DFT results

HSE06 ΔSCF on r²SCAN+rVV10 geometries run on dehydrated a-SiO₂ (strained, exposed Si sites, 1.4 free OH nm⁻²), surface Si atom (bonded to 3 O, and to O of the adsorbate; 1.3 Å below the adsorbate-free surface's top heavy atom) beside reacted CO2 (inserted into a surface Si-O bond), coverage 0.69 per nm² (remark: its lab check passed, but had no case like this; one small patch, and a learned potential made the glass; the surface is metastable, as it has a lower form; other products may be lower) finished: Si 2p3/2 XPS binding energy referred to the vacuum level of the surface before adsorption and calibrated to a single measured peak = 108.79 eV, XPS chemical shift of Si 2p3/2 from the substrate component = -0.06 eV
RPBE + a Boltzmann size-effect model run on delta-NTi, averaged over orientations, single crystal with fully diffuse surfaces (remark: not checked against measurements; its bulk resistivity comes from a calculation that missed its lab check) finished: square-wire resistivity at 295 K and 5 nm linewidth = 29.9 μΩ cm, square-wire resistivity at 295 K and 10 nm linewidth = 23.5 μΩ cm, square-wire resistivity at 295 K and 20 nm linewidth = 20.6 μΩ cm, square-wire resistivity at 295 K and 50 nm linewidth = 19.0 μΩ cm
DFT-LDA run on wurtzite AlN with Ca on 8.33% of the cation sites and Zr on 8.33% of the cation sites, (0001) film at -2% biaxial strain, one quasi-random Al40Ca4Zr4N48 cell, single domain (remark: not checked against measurements) finished: piezoelectric stress constant e33 = 1.42 C/m2, piezoelectric stress constant e31 = -0.79 C/m2, piezoelectric stress constant e15 = -0.57 C/m2, effective e31 of a clamped film = -1.35 C/m2
B3LYP-D4/C-PCM run on the first transition state in the aqueous cleavage of the Ti-N bond of Ti(NH2)3-NHTi(NH2)3 (a cluster model of a nitrogen-rich nitride of Ti) by H2O2 (keeping its O-O bond), 3 further explicit waters, etchant at 1 mol/L, a path on which the metal first binds the new group; at this point: Ti-O forms and H transfer finished: Ti–N distance to the leaving group = 2.166 angstrom, abs(ν_imag) = 883 cm-1, length of the forming Ti–O bond = 2.652 angstrom, bond angle between the attacking and departing groups = 87 °
r2SCAN meta-GGA run on zinc-blende InAs in F-43m, S on As's site, charge +1 finished: S displacement from the ideal lattice site = 0.00 angstrom
rev-vdW-DF2 run on SnS₂ (top)/ZrS₂ (bottom) bilayer with antiparallel alignment and AbC BaC stacking, sites lettered from the bottom, anions in capitals, strained to a common lattice (remark: not checked against measurements; sensitive to the choice of valence shells) finished: relative stacking energy (AbC AcB set to zero) = 14.19 meV per unit cell, distance from the top atomic plane of the lower layer to the bottom atomic plane of the upper layer = 3.013 angstrom
r2SCAN meta-GGA run on L12 Al₃Sc, substitutional Ga impurity at the Al site (remark: not checked against measurements) finished: minimum principal component of the elastic dipole tensor (positive = expansive) = -0.6 eV, median of the three elastic dipole tensor eigenvalues (positive when the crystal tends to expand) = -0.6 eV, P1 (elastic dipole principal values ordered P1 ≥ P2 ≥ P3, positive for dilatation of the crystal) = -0.3 eV
r2SCAN meta-GGA run on an extra Mo atom in amorphous In2O3, charge +6, Fermi level at mid-gap, mean over cells' lowest sites (remark: not checked against measurements; a learned potential made the glass) finished: dissolution energy relative to bulk Mo = -6.80 eV, E_sol (ref. free Mo atom) = -12.42 eV
HSE06-D3(BJ)//r²SCAN+rVV10 with a CCSD(T) cluster correction run on Si(111), with one H on each top Si atom, etch step (*Si)GeH2F + H(g) → *Si• + GeH3F(g) (H• breaking the last Ge-Si back bond, from the Ge side), 1.15 nm² cell (remark: this method missed its lab check on barriers; no saddle was found; semilocal DFT tends to lower or remove radicals' barriers) finished: max(E_later − E_earlier) over all pairs of states on the reaction pathway, desorption included = 0.25 eV
rev-vdW-DF2 run on CH₃NCCH₂ on the Si-terminated (111) surface of NiSi₂ finished: ΔZPE of adsorption = 0.07 eV, net Bader charge of the adsorbate = -1.83 e, ΔΦ_ads at an area of 1.15 nm² per adsorbate = -0.50 eV, wavenumber of the stiffest harmonic adsorbate mode = 3008 cm-1
PBEsol on r²SCAN+rVV10 geometries run on vacancy on the O sublattice at the 180° ferroelectric domain wall on (010) in polar orthorhombic (Pca2₁) HfO₂, with the tetragonal pattern reversed and the polar layers in register, which is locally Pbca, charge 0, defect at (0.25, 0.75, 0.25) of the non-polar parent's cell, 3-fold O site, one defect per 53 Å² of wall, wall moving with oxygen crossing the cation plane (remark: not checked against measurements) finished: activation energy for the domain wall to step through the defect (easier direction) = 0.712 eV, activation energy for the domain wall to step through the defect (harder direction) = 0.771 eV, overall barrier to wall passage through the defect, lower-barrier direction = 0.848 eV, overall energy barrier for the domain wall to pass the defect, harder direction = 0.863 eV, clean-wall barrier for an equal wall area = 0.806 eV
DFT-LDA run on rutile TiO₂:Be (1 Be_Ti + 1 Be_i per 8 f.u.), lowest arrangement found, stress-free, space group P1, the ideal rutile cell's axes a ≤ b (remark: the same calculation in r2SCAN+rVV10 missed its lab check; the rutile cell is partly reconstructed; the cell is polar, so this may be a frozen ferroelectric's response; undoped rutile TiO2 comes out much too soft) finished: wavenumber of the soft transverse optical phonon polarised along a = 37 cm-1, soft-mode frequency along the b axis = 37 cm-1, soft-mode frequency along the c axis = 231 cm-1, ratio of the soft-mode dielectric strength to the ionic permittivity along a = 0.55, ratio of the soft-mode dielectric strength to the ionic permittivity along b = 0.37, Δε_soft/ε_ion along c = 0.23
DD-RSH-CAM run on α-GaN, interstitial As finished: dNN(As–N) at q = +3 = 1.78 angstrom, dNN(As–N) at q = +1 = 1.85 angstrom, dNN(As–N) at q = 0 = 1.76 angstrom, dNN(As–N) at q = -1 = 1.83 angstrom
harmonic transition-state theory on optB88-vdW//rev-vdW-DF2 run on direct dissociation of CO* to adsorbed C and adsorbed O over Ru(101̄1) (remark: the same calculation in rev-vdW-DF2 missed its lab check on barriers) finished: lg(k_fwd/s⁻¹) at 200 °C = -4.1, lg(k_fwd/s⁻¹) at 300 °C = -1.3, lg(k_fwd/s⁻¹) at 400 °C = 0.8, log10 kb (s⁻¹ per site, unit coverages) at 300 °C = -6.6, common logarithm of the reaction probability per molecule striking the surface from the gas at 300 °C = -0.1
transition-state theory on ωB97M(2)//PBE0-D3(BJ) run on gas-phase reaction SiHMe(OEt)2 + H2O → SiMe(OH)(OEt)2 + H2 (remark: not checked against measurements; the barrier from the reactants' complex may be much higher) finished: base-10 logarithm of the per-molecule reaction rate in s⁻¹ at 200 °C and p(co-reactant) = 100 Pa = -13.5, base-10 logarithm of the per-molecule reaction rate in s⁻¹ at 300 °C and p(co-reactant) = 100 Pa = -10.9, base-10 logarithm of the per-molecule reaction rate in s⁻¹ at 400 °C and p(co-reactant) = 100 Pa = -9.0
harmonic transition-state theory on optB88-vdW//rev-vdW-DF2 run on formation of cyclo[CH₂CH₂CH₂CHCH]* and H* from cyclo[CH₂CH₂CH₂CH₂CH]* on the IrAl(110) facet with Al/Ir termination (remark: the same calculation in rev-vdW-DF2 missed its lab check on barriers) finished: lg(k_fwd/s⁻¹) at 200 °C = 7.3, lg(k_fwd/s⁻¹) at 300 °C = 8.2, lg(k_fwd/s⁻¹) at 400 °C = 8.8, log10 kb (s⁻¹ per site, unit coverages) at 300 °C = 1.8
ωB97M-V//PBE0-D3(BJ) run on gas-phase reaction SnMe4 + HF → SnMe3F + CH4 (remark: not checked against measurements; the barrier from the reactants' complex may be much higher) finished: apparent enthalpy barrier of the single step at 298 K, relative to infinitely separated reactants = 83.5 kJ/mol, apparent Gibbs free energy barrier of the single step at 298 K and 1 bar, relative to infinitely separated reactants = 122 kJ/mol, apparent Gibbs free energy barrier of the single step at 500 K and 1 bar, relative to infinitely separated reactants = 149 kJ/mol, apparent Gibbs free energy barrier of the single step at 700 K and 1 bar, relative to infinitely separated reactants = 175 kJ/mol
a collision-limit estimate on CCSD(T)//PBE0-D3(BJ) run on the gas-phase reaction Ru(EtCp)Me(CO)2 → Ru(EtCp)(CO)2 + Me (remark: not checked against measurements) finished: log10 of the upper limit to the high-pressure-limit rate constant (s⁻¹) at 200 °C = -7.7, log10 of the upper limit to the high-pressure-limit rate constant (s⁻¹) at 300 °C = -3.1, log10 of the upper limit to the high-pressure-limit rate constant (s⁻¹) at 400 °C = 0.1
transition-state theory on PBEsol with r²SCAN+rVV10's prefactor run on isolated Cu adatom at a close-packed step edge of Ag(100) (remark: the same calculation in r2SCAN+rVV10 missed its lab check on barriers; the prefactor is assumed, and may be tenfold off) finished: kex,down per path (T = 25 °C) = 480000 s⁻¹, kex,down per path (T = 100 °C) = 1.2e+07 s⁻¹, kex,down per path (T = 250 °C) = 4.3e+08 s⁻¹, kex,down per path (T = 400 °C) = 3.2e+09 s⁻¹
r²SCAN+rVV10 run on β-Si₃N₄(0001) with 6.0 surface NH₂ and 6.0 surface NH species per square nanometre, reaction N-H* + Si2Cl6 → N-Si(SiCl3)Cl2* + HCl (first ligand exchange; SiCl3 = trichlorosilyl), 1.50 nm² cell (remark: this method missed its lab check on barriers; other bonds change too) finished: reverse reaction barrier relative to the adsorbed product state = 1.08 eV, max(Ej − Ei) over all states i and later states j of the reaction path, including the desorbed state = 0.92 eV
transition-state theory on ωB97M-V//PBE0-D3(BJ) run on gas-phase reaction TiCl3(OEt) → TiHCl3 + MeCHO (remark: not checked against measurements; the saddle lies below the separated products) finished: decadic logarithm of k∞ in s⁻¹ at a temperature of 200 °C = -11.4, decadic logarithm of k∞ in s⁻¹ at a temperature of 300 °C = -7.0, decadic logarithm of k∞ in s⁻¹ at a temperature of 400 °C = -3.9
HSE06-D3(BJ)//r²SCAN+rVV10 run on glassy HfF₄, ligand transfer F* + Al(CH3)3 → CH3* + AlF(CH3)2, which hands CH3 to a top Hf atom (originally bonded to 6 F), 1.39 nm² cell (remark: not checked against measurements; one site of one small amorphous model) finished: E_ads of the reactant prior to reaction (more negative = stronger binding) = -1.44 eV, overall reaction energy, separated reactants to separated products = 0.15 eV, ΔE_rxn (separated reactants → adsorbed products, before desorption) = -1.61 eV, desorption energy (E_des) of the gas-phase product = 1.76 eV
TASK on r²SCAN geometries run on hexagonal SiC (4H, P6₃mc) containing 7.6×10²⁰ Ge atoms/cm³ in place of 1.56% of the Si atoms, periodic array of neutral dopants, site beside 4 C (hexagonal), at the undoped r2SCAN lattice, site symmetry 3m, no spin-orbit coupling (remark: not checked against measurements; another form is close in energy, and other methods may prefer it) finished: cell volume times rms matrix element of the dopant potential between conduction states separated by 1.18 Å⁻¹ and lying 0.00 eV from the band edge = 5 eV Å³
rev-vdW-DF2 run on NMe3 adsorbed on bare Ir(111), coverage 0.98 per nm², intact finished: shortest N-Ir bond length between adsorbate and surface = 2.28 angstrom